DFT results

PBEsol predicts that a LaSr(11-20) slab in P-6m2, #187 (9.6 Å thick film) has a density of states within about 0.2 eV of the Fermi level of 1.849 states/eV per atom. rev-vdW-DF2 predicts that a sheet of BaPbSn2F8 in C2/m (1 layer) has a cleavage energy of 0.33 J/m². GFN1-xTB (tight binding) predicts that a neutral Cu interstitial in wurtzite BP in P63mc (36-atom cell) has a calculated widest gap near the Fermi level of 2.047 eV and a calculated gap between filled and empty levels of 0.000 eV. In experiments on undoped BP (zincblende, F-43m), the band gap is 2.1 eV (300 K). PBE+D3(BJ) predicts that a freestanding sheet of SSeSn in Cm, #8 (number of layers: 2) has a mean distance to the nearest neighbour of 2.624 Å, a height between the outermost atoms of 9.183 Å and a mean spacing of the layers of 5.940 Å. PET-OMat-S (machine-learned potential) gives Al2CuNi in Imm2, #44 a bulk modulus of 119 GPa. PBE+D3(BJ) predicts that a freestanding sheet of S5SeSn3 (remark: doubtful) has an ionization energy of 6.38 eV. PBE+rVV10L gives N substituting for Se (N_Se) (site 1 of 2) in Mo2S2SeTe in P3m1, #156 (1/6 substitution) (remark: doubtful: it includes the strain energy of another functional's geometry) a substitution energy of 1.19 eV. PET-OMAD-S (machine-learned potential) predicts that an AlInN2(11-20) slab in R3m, #160 (8.3 Å thick film) has a surface energy of 1.52 J/m². r2SCAN+rVV10 predicts that the neutral Br self-interstitial (Br_i) in matlockite-type BaBrF in P4/nmm, #129 (vs. pure elements, 24 atoms/cell) (remark: doubtful: it includes the strain energy of another functional's geometry) has a formation energy of 2.71 eV. PBE predicts that zinc-blende gallium(III) antimonide in F-43m, #216 has a volume of 30.5 Å³ per atom. PBEsol gives Ag6MgZn in P4/mmm, #123 a density of states within about 0.4 eV of the Fermi level of 0.282 states/eV per atom. PBE gives a N2NbTa(11-20) slab in P-6m2, #187 (8.9 Å thick film) a work function of 3.97 eV. PBE0+D3(BJ)-ATM predicts that N substituting for O (N_O) (next to 2 Si) in O6Si2Ti in C222, #21 (16.7% N-doped) (remark: doubtful) has a calculated widest gap near the Fermi level of 2.942 eV. PBE predicts that a Ge2NbSi2Ti(100) slab in C2, #5 (6.4 Å thick film) (remark: doubtful: it includes the strain energy of another functional's geometry) has a surface energy of 1.66 J/m². r2SCAN predicts that a freestanding sheet of 3R-tungsten disulphide (1 layer thick) has an electron affinity of 3.85 eV. optB88-vdW gives an AsCdPSn(11-20) slab in R3m, #160 (6.4 Å thick film) (remark: doubtful) a density of states within about 0.2 eV of the Fermi level of 0.355 states/eV per atom. PBE predicts that the (100) surface of BaHCl in P4/nmm (8.7 Å film) (remark: doubtful: it includes the strain energy of another functional's geometry) has a surface energy of 0.40 J/m². PBE+D3(BJ) gives an Al3AsP2(11-20) slab in P3m1, #156 (3.9 Å thick film) an electron affinity of 3.76 eV. PBEsol predicts that the (001) surface of Pt2Mo-type VNi2 in Immm (7.5 Å film) has a surface energy of 3.05 J/m². PBE predicts that a (001) film of Fe (about 10 Å thick, with Ru for the outermost Fe) has a mean distance to the nearest neighbour of 2.475 Å, a height between the outermost atoms of 8.749 Å and a distance from a replaced site to the nearest atom of the rest of the film of 2.480 Å. LDA gives the (110) surface of Fe2CoNi in P4/mmm (6.0 Å film) a surface energy of 2.50 J/m². PBE+D3(BJ) gives Al4B4N3P5 in Imm2, #44 a density of 2.579 g/cm³, a mean distance to the nearest neighbour of 1.782 Å, a lattice constant a of 3.068 Å, a lattice constant b of 29.21 Å, a lattice constant c of 5.001 Å and a mean distance from N to its nearest neighbour of 1.460 Å. PET-OMAD-S (machine-learned potential) gives an Al3As4B(11-20) slab in R3m, #160 (5.8 Å thick film) a surface energy of 0.61 J/m². PBE gives HfSiC2 in P3m1 a lowest optical phonon at the zone centre (negative if imaginary) of 31.36 cm⁻¹. PBE predicts that a C2NbSi(11-20) slab in P3m1, #156 (6.4 Å thick film) has a work function of 4.20 eV. PBE gives a C2SiZr(11-20) slab in R3m, #160 (6.6 Å thick film) an ionization energy of 3.26 eV. PBE+D3(BJ) gives a freestanding sheet of MoReS4 in Pm, #6 (number of layers: 2) a mean distance to the nearest neighbour of 2.388 Å, a height between the outermost atoms of 9.322 Å and a mean spacing of the layers of 6.033 Å. MACE-MPA-0 (machine-learned potential) gives Zr substituting for Ga in Sc2GaN3 in I4/mmm (1 in 5) a substitution energy of -4.31 eV. PBE gives Ag substituting for Mg (Ag_Mg) in B4HfMg in Pmmm, #47 (1/4 substitution) (remark: doubtful: it includes the strain energy of another functional's geometry) a substitution energy of 2.19 eV. PBE gives a CdO2Pb(010) slab in P21/m, #11 (6.0 Å thick film) an electron affinity of 2.94 eV. SevenNet-0+D3(BJ) (machine-learned potential) gives a neutral Ga monovacancy (V_Ga) (site 1 of 4) in Ga4SSe3 in P3m1, #156 (vs. pure elements, 32 atoms/cell) a formation energy of 1.90 eV. r2SCAN+rVV10 gives a N2NbZr(11-20) slab in P-6m2, #187 (6.1 Å thick film) a density of states within about 0.2 eV of the Fermi level of 0.489 states/eV per atom.